Simulation summary

Crystal; Symmetry; System; Method; Remark; Result
free-standing graphene with a divacancy; -; laterally periodic 70-atom layer; r2SCAN+rVV10; -; work function 4.47 eV
initially bare Cu(100), after adsorbing 1.0 O per nm²; -; 1.01 nm² cell; RPBE//r2SCAN+rVV10; r2SCAN+rVV10 missed its lab check on level shifts; "WF 4.43 eV; work function change relative to the unmodified surface 0.09 eV"
rhodium silicide; No. 62; free-standing 0.64 nm thick (001) film, 8 atomic layers, Si termination top and bottom, bulk-truncated d12(Si–Rh) = 0.93 Å; RPBE on rescaled r2SCAN geometries; this method missed its lab check on elements' work functions; Φ 4.74 eV
an adlayer of CH2CHCH2 on Al/Ni-terminated NiAl(110); -; 0.94 nm² cell; rev-vdW-DF2; -; "eΦ at an adsorbate coverage of 4.3 per nm² 3.65 eV; Bader net charge per adsorbed species (mean) at 4.3/nm² -0.64 e; eΦ at an adsorbate coverage of 5.3 per nm² 3.97 eV; Bader net charge per adsorbed species (mean) at 5.3/nm² -0.60 e; eΦ at an adsorbate coverage of 8.5 per nm² 4.25 eV; Bader net charge per adsorbed species (mean) at 8.5/nm² -0.64 e"
copper dialuminide; No. 140; free-standing 1.84 nm thick (110) film, 17-atomic-layer slab with two Al-terminated surfaces, each cleaved 1.35 Å above the underlying Al layer, top side carrying an ordered F adlayer of 4.9 × 10¹⁴ atoms/cm²; PBEsol on rescaled r2SCAN geometries; this method missed its lab check on elements' work functions; (Φ_top + Φ_bottom)/2 4.34 eV
CH* on Pt(111); -; supercell area of 1.29 nm²; rev-vdW-DF2; lies above a mixture of thinner and denser layers in rev-vdW-DF2; "eΦ at an adsorbate coverage of 13.2 per nm² 3.30 eV; Bader net charge per adsorbed species (mean) at 13.2/nm² -0.20 e"
NH* on Mo(111); -; supercell area of 1.2 nm²; rev-vdW-DF2; -; "eΦ at an adsorbate coverage of 7.5 per nm² 3.10 eV; Bader net charge per adsorbed species (mean) at 7.5/nm² -0.97 e"
ruthenium; No. 194; free-standing 1.07 nm thick (0001) film, slab of 5 atomic layers, ordered H adlayer (7.9 atoms/nm²) on the top surface; r²SCAN; this method missed its lab check on elements' work functions; (Φ_top + Φ_bottom)/2 5.00 eV
coherently strained Ir on Al(111); -; 1 monolayer; r2SCAN+rVV10; -; "electron work function 4.99 eV; d_min between first-ML atoms and substrate Al 2.47 Å; magnitude of the Hirshfeld spin moment per top-layer atom 0.00 μB; d-band centre of the outermost atomic layer, referenced to the Fermi energy -2.01 eV"
layer of H adatoms on C54-TiSi2(131) with Si/Ti termination (lattice constants a < b < c); -; supercell area of 1.11 nm²; rev-vdW-DF2; -; "eΦ at an adsorbate coverage of 8.1 per nm² 4.36 eV; Bader net charge per adsorbed species (mean) at 8.1/nm² -0.60 e; eΦ at an adsorbate coverage of 10.9 per nm² 4.37 eV; Bader net charge per adsorbed species (mean) at 10.9/nm² -0.59 e; eΦ at an adsorbate coverage of 13.6 per nm² 4.50 eV; Bader net charge per adsorbed species (mean) at 13.6/nm² -0.58 e"
tantalum; No. 229; free-standing 0.23 nm thick (110) film, 1 monolayer; RPBE on rescaled r2SCAN geometries; this method missed its lab check on elements' work functions; Φ 4.63 eV
tantalum nitride; No. 187; free-standing 0.75 nm diameter [2-1-10] nanowire, modeled as a periodic Ta6N6 cell of 12 atoms; RPBE on rescaled r2SCAN geometries; this method missed its lab check on elements' work functions; Φ 4.41 eV
initially bare Ir(111), after adsorbing 1.3 I per nm²; -; 0.76 nm² cell; r2SCAN+rVV10; this method missed its lab check on level shifts; "WF 4.91 eV; work function change relative to the unmodified surface -0.74 eV"
bare Ag(111) following chlorine adsorption, 3.5 × 10¹⁴ cm⁻² Cl added; -; 0.86 nm² supercell; RPBE//r2SCAN+rVV10; r2SCAN+rVV10 missed its lab check on level shifts; "WF 5.29 eV; work function change relative to the unmodified surface 1.03 eV"
PF3 on Ni-terminated delta-Ni2Si(100), cell setting b < a < c; -; supercell area of 1.05 nm²; rev-vdW-DF2; -; "eΦ at an adsorbate coverage of 3.8 per nm² 5.49 eV; Bader net charge per adsorbed species (mean) at 3.8/nm² 0.00 e; eΦ at an adsorbate coverage of 4.8 per nm² 5.58 eV; Bader net charge per adsorbed species (mean) at 4.8/nm² -0.01 e; eΦ at an adsorbate coverage of 5.7 per nm² 5.55 eV; Bader net charge per adsorbed species (mean) at 5.7/nm² -0.01 e"
Os; P63/mmc; free-standing 1.16 nm diameter [10-10] nanowire, 36 atoms per repeat; RPBE on rescaled r2SCAN geometries; this method missed its lab check on elements' work functions; Φ 4.64 eV
tungsten; No. 229; free-standing 1.65 nm diameter [111] nanowire, 37-atom repeat unit; PBEsol on rescaled r2SCAN geometries; this method missed its lab check on elements' work functions; Φ 4.70 eV
an adlayer of atomic Sc on Sc/Si-terminated ScSi(010) (axes c < a < b); -; 1.16 nm² cell; rev-vdW-DF2; "lies above a mixture of thinner and denser layers in rev-vdW-DF2; the program warned about an electronic state"; "eΦ at an adsorbate coverage of 5.2 per nm² 2.99 eV; Bader net charge per adsorbed species (mean) at 5.2/nm² 0.29 e; eΦ at an adsorbate coverage of 7.7 per nm² 3.14 eV; Bader net charge per adsorbed species (mean) at 7.7/nm² 0.27 e"
molybdenum adatom layer on the silicon-terminated Mo3Si(110) surface; -; supercell area of 1.35 nm²; rev-vdW-DF2; at best metastable in rev-vdW-DF2; "eΦ at an adsorbate coverage of 18.5 per nm² 4.38 eV; Bader net charge per adsorbed species (mean) at 18.5/nm² 0.05 e"
SiCl/IrSi(011), Si-terminated (axes b < a < c); -; supercell area of 1.57 nm²; rev-vdW-DF2; -; "eΦ at an adsorbate coverage of 5.1 per nm² 5.19 eV; Bader net charge per adsorbed species (mean) at 5.1/nm² 0.52 e; eΦ at an adsorbate coverage of 5.7 per nm² 5.21 eV; Bader net charge per adsorbed species (mean) at 5.7/nm² 0.42 e; eΦ at an adsorbate coverage of 6.4 per nm² 5.32 eV; Bader net charge per adsorbed species (mean) at 6.4/nm² 0.38 e"
one Sb atom on free-standing graphene with a divacancy whose 4 rim atoms are each terminated by one H; -; adsorption site, 74-atom periodic sheet; r2SCAN+rVV10; -; work function of the face carrying the atom 4.12 eV
ruthenium aluminide; No. 221; free-standing 3.01 nm thick (111) film, 35-layer slab, Al-terminated on both sides; r²SCAN; this method missed its lab check on elements' work functions; Φ 4.55 eV
cobalt monosilicide; No. 198; free-standing 0.66 nm thick (100) film, thickness 12 atomic layers, two mixed Co/Si surfaces, each cut 0.87 Å above the underlying Co/Si layer; RPBE on rescaled r2SCAN geometries; this method missed its lab check on elements' work functions; Φ 4.43 eV
coherently strained Re on W(110); -; θ = 2 ML; r2SCAN+rVV10; -; "electron work function 4.89 eV; d_min between first-ML atoms and substrate W 2.70 Å; Bader partial charge per atom in the first layer -0.08 e; magnitude of the Hirshfeld spin moment per top-layer atom 0.00 μB; d-band centre of the outermost atomic layer, referenced to the Fermi energy -0.65 eV"
Rh; Fm-3m; free-standing 1.14 nm thick (100) film, 6 atomic layers, with 6.9 N atoms/nm² adsorbed in an ordered layer on the top face; PBEsol on rescaled r2SCAN geometries; this method missed its lab check on elements' work functions; (Φ_top + Φ_bottom)/2 5.31 eV
adlayer of tmeda on Al/Co-terminated CoAl(110); -; 1.6 nm² cell, tmeda: tetramethylethylenediamine; rev-vdW-DF2; at best metastable in rev-vdW-DF2; "eΦ at an adsorbate coverage of 2.5 per nm² 3.07 eV; Bader net charge per adsorbed species (mean) at 2.5/nm² -0.09 e"
bare Al(110) following sulfur adsorption, 17.8 × 10¹⁴ cm⁻² S added; -; 0.90 nm² supercell; r2SCAN+rVV10; "a rebuilt layer, which a real surface needn't reach; this method missed its lab check on level shifts"; "WF 4.62 eV; work function change relative to the unmodified surface 0.44 eV"
pseudomorphic Ti on bare TiN(111), ending in Ti; -; θ = 3 ML; r2SCAN+rVV10; the slab's magnetism may be an artefact; "electron work function 4.04 eV; d_min between first-ML atoms and substrate Ti 2.91 Å; magnitude of the Hirshfeld spin moment per top-layer atom 1.36 μB; d-band centre of the outermost atomic layer, referenced to the Fermi energy 1.09 eV"
scandium trialuminide; No. 221; free-standing 3.06 nm thick (100) film, 15-layer slab, Al-terminated on both sides; r²SCAN; this method missed its lab check on elements' work functions; Φ 4.40 eV
an adlayer of NH on Co(0001); -; 0.85 nm² cell; rev-vdW-DF2; -; "eΦ at an adsorbate coverage of 9.4 per nm² 2.79 eV; Bader net charge per adsorbed species (mean) at 9.4/nm² -0.66 e; eΦ at an adsorbate coverage of 11.8 per nm² 2.58 eV; Bader net charge per adsorbed species (mean) at 11.8/nm² -0.64 e; eΦ at an adsorbate coverage of 14.1 per nm² 2.31 eV; Bader net charge per adsorbed species (mean) at 14.1/nm² -0.61 e"
TaAs; I41md; free-standing 0.6 nm diameter [110] nanowire, 8 atoms per repeat, as Ta4As4; PBEsol on rescaled r2SCAN geometries; "this method missed its lab check on elements' work functions; partly reconstructed from the ideal cut"; Φ 4.38 eV
CHC adlayer on Si-terminated CoSi2(111); -; supercell area of 1.12 nm²; rev-vdW-DF2; "the surface itself rearranges; lies above a mixture of thinner and denser layers in rev-vdW-DF2"; "eΦ at an adsorbate coverage of 10.8 per nm² 3.66 eV; Bader net charge per adsorbed species (mean) at 10.8/nm² -1.49 e"